According to DFT-PBEsol, Au8Ga2Sb (C2/m, monoclinic) (remark: without LO-TO splitting) has a highest phonon wavenumber at q = 0 (without LO–TO splitting) of 178 1/cm.

According to optB88-vdW, Fe2CoNi5 (Cmmm, orthorhombic) has a magnetic moment per atom of 1.3 μB per atom.

According to r²SCAN+rVV10, a (1 0 1)-oriented surface of Ti3TaMn2 (P4/mmm, tetragonal) (thickness t = 11.3 Å) has a calculated bandgap of 0.0 eV.

At the r²SCAN+D4 level, neutral antisite tellurium on the zinc sublattice (next to 2 S and 2 Se) in ordered ZnS0.25Se0.5Te0.25 (Amm2, orthorhombic) (32-atom supercell) shows a calculated electronic gap between occupied and empty levels of 0.351 eV.

According to DFT-HSE06, a thin (10-10)-oriented layer of Sc6Zr2Ag (around 15 Å in thickness, indices relative to the ordered structure's axes, outermost Sc exchanged for Hf) has a D(E) averaged from about 0.2 eV below to about 0.2 eV above EF of 1.077 states/eV per atom.

At the BEEF-vdW level, Ni substituting for Cr in Zr2CrZn (P4/mmm) (1 in 8) (remark: doubtful: it includes the strain energy of another functional's geometry) shows a substitution energy of -0.5 eV.

According to r²SCAN+rVV10+SOC, a substitutional lutetium impurity at the scandium site (12-fold site) in Sc3Zn9Al2 (C2/m, monoclinic) (1/6 substitution) has a D(E) averaged from about 0.4 eV below to about 0.4 eV above EF of 0.401 states/eV per atom.

At the DFT-r2SCAN level, a (1 1 0)-oriented surface of AuCu (Pm-3m, cubic) (thickness t = 8.6 Å) shows a mean nearest-neighbour (NN) spacing of 2.638 Å, a film thickness t from the outermost nuclear positions of 6.644 Å and a minimum interatomic distance of 2.624 Å.